Computed values

According to r²SCAN, Mn₃Pd₆Bi (space group C2/m, #12) has a magnetization M of 0.00 Bohr magnetons per atom.